First-principles data

Task: estimate the HSE06 result for the indium aluminum oxide In₃AlO₆ [Ia3̄, cubic].
Answer: calculated least direct gap 3.23 eV and calculated band gap with spin-orbit coupling 3.09 eV

Task: estimate the r2SCAN+rVV10 result for Au₃Hf₄Pb₇Pt₇Sc₃Sn₃Th₃ [R3m, rhombohedral].
Answer: calculated least direct gap 0.60 eV

Task: estimate the HSE06 result for Cs7In7Al2S16 [P1].
Answer: calculated least direct gap 3.12 eV

Task: estimate the HSE06 result for Cl₁₂Mo₆S₁₄Ti [R3̄m, rhombohedral].
Answer: calculated least direct gap 2.76 eV